linear response in PBEsol predicts that LiCu2Si (Fm-3m) has a dimensionless e-ph coupling constant of 0.27.